DFT results

At the DFT-r2SCAN level, Mn2FeCo (Pmm2) (remark: doubtful) shows an electronic DOS in a window of about ±0.2 eV centered on the Fermi energy of 1.088 states/eV per atom and a Fermi-surface average of v_F of 2.832 10⁵ m/s.
According to PBE+D3(BJ), Au7Cu3 (C2) (remark: doubtful: the k-mesh, or the interpolation on it, may be too coarse) has an electronic DOS in a window of about ±0.2 eV centered on the Fermi energy of 0.319 states/eV per atom.
According to DFT-PBE, SrNi2Ge2 (I4/mmm) has an electronic DOS in a window of about ±0.2 eV centered on the Fermi energy of 0.638 states/eV per atom.
At the AM05 level, ZrN (P63/mmc) shows an electronic DOS in a window of about ±0.2 eV centered on the Fermi energy of 0.262 states/eV per atom.
At the DFT-PBEsol level, EuGeN2 (P3m1) (uniaxial strain ∥ [1-100]: +2.4%) (remark: doubtful) shows an electronic DOS in a window of about ±0.2 eV centered on the Fermi energy of 0.885 states/eV per atom and a spin polarization near E_F of 86.51 %.
At the DFT-PBE level, MoP2 (C2/m) (uniaxial strain ∥ [010]: +2%) shows an electronic DOS in a window of about ±0.2 eV centered on the Fermi energy of 0.259 states/eV per atom.
According to DFT-PBE, α-W (remark: doubtful) has an electronic DOS in a window of about ±0.2 eV centered on the Fermi energy of 0.463 states/eV per atom.
According to WC, CsCl-type RhAl (P = 12 GPa) has an electronic DOS in a window of about ±0.2 eV centered on the Fermi energy of 0.239 states/eV per atom and a Fermi-surface average of v_F of 6.122 10⁵ m/s.